Computed values

DFT (PBEsol) run on MgHgS2 [P-4m2], at 4 GPa finished: volumetric strain = -5.872 %
DFT (r2SCAN) run on ZrAgGa2 [P4/mmm], at 3 GPa finished: volumetric strain = -2.480 %
hybrid DFT (HSE06) run on Li2InGaO4 [I-4, No. 82], at a pressure of 3 GPa finished: volumetric strain = -3.273 %
DFT (r2SCAN) run on SrB2PtO6 [R-3, No. 148], at a pressure of 6 GPa finished: volumetric strain = -4.360 %
DFT (r2SCAN) run on Si7C [P-4m2, No. 115], at a pressure of 10 GPa finished: volumetric strain = -7.425 %
DFT (r2SCAN) run on Hg2Zn3Se4Te [R3m], at 4 GPa finished: volumetric strain = -6.161 %
DFT (r2SCAN) run on Mg5ZnO6 [P-4m2], at 1.5 GPa finished: volumetric strain = -1.362 %
DFT (r2SCAN) run on Cu4TiTe4 [I-42m, No. 121], at a pressure of 8 GPa finished: volumetric strain = -10.03 %
DFT (r2SCAN) run on Au3AgZn4 [R-3m, No. 166], at a pressure of 5 GPa finished: volumetric strain = -3.523 %
DFT (r2SCAN) run on GaBNP [P3m1, No. 156], at a pressure of 8 GPa finished: volumetric strain = -4.183 %
DFT (r2SCAN) run on Be2SSe [P-4m2], at 8 GPa finished: volumetric strain = -7.546 %
DFT (r2SCAN) run on CsZn4BiAs2 [P4/mmm, No. 123], at a pressure of 1.5 GPa finished: volumetric strain = -4.034 %
DFT (PBEsol) run on Ga [Cmcm, No. 63], at a pressure of 6 GPa finished: volumetric strain = -7.684 %
DFT (r2SCAN) run on HfZr2PbO8 [I-42m, No. 121], at a pressure of 2.5 GPa finished: volumetric strain = -1.338 %
DFT (r2SCAN) run on GaGe2Sb [I-42d, No. 122], at a pressure of 1.5 GPa finished: volumetric strain = -2.437 %
DFT (r2SCAN) run on Li3MoO3F3 [R3, No. 146], at a pressure of 3 GPa finished: volumetric strain = -3.990 %
DFT (r2SCAN) run on In5NAs3Sb [R3m, No. 160], at a pressure of 1 GPa finished: volumetric strain = -1.647 %
DFT (r2SCAN) run on HfTa2N [P4/nmm], at 4 GPa finished: volumetric strain = -1.706 %
DFT (r2SCAN) run on Hf2MoIn [P4/mmm, No. 123], at a pressure of 4 GPa finished: volumetric strain = -2.855 %
r²SCAN+D3(BJ) run on Pt5S3Se5Te2 [P3m1, No. 156], at a pressure of 4 GPa finished: volumetric strain = -8.762 %
DFT (r2SCAN) run on Sr2NbO4 [I4/mmm], at 10 GPa finished: volumetric strain = -5.985 %
r²SCAN+D3(BJ) run on Zr2Sn2PtS10 [P-3m1, No. 164], at a pressure of 1 GPa finished: volumetric strain = -2.905 %
DFT (r2SCAN) run on Ca4Cu4SbAs3 [I4mm], at 5 GPa finished: volumetric strain = -6.371 %
HSE06+D3 run on COS [R3m, No. 160], at a pressure of 4.5 GPa finished: volumetric strain = -28.51 %
DFT (r2SCAN) run on NaCaAt3 [P63/mmc, No. 194], at a pressure of 2 GPa finished: volumetric strain = -12.46 %
DFT (r2SCAN) run on YCuOSe [P4/nmm, No. 129], at a pressure of 5 GPa finished: volumetric strain = -4.927 %
DFT (r2SCAN) run on Sc2InAl2N5 [R-3m, No. 166], at a pressure of 12 GPa finished: volumetric strain = -4.681 %
hybrid DFT (HSE06) run on AgIn2AsS2 [I-4m2, No. 119], at a pressure of 4 GPa finished: volumetric strain = -5.972 %
r²SCAN+D3(BJ) run on NbS2 [R-3m, No. 166], at a pressure of 1 GPa finished: volumetric strain = -2.208 %
DFT (r2SCAN) run on Ba2NF [R-3m, No. 166], at a pressure of 6 GPa finished: volumetric strain = -8.809 %
DFT (r2SCAN) run on ZnSiN2 [R3m, No. 160], at a pressure of 3 GPa finished: volumetric strain = -1.546 %
DFT (r2SCAN) run on Ga2AlPAs2 [I-4m2, No. 119], at a pressure of 2 GPa finished: volumetric strain = -2.384 %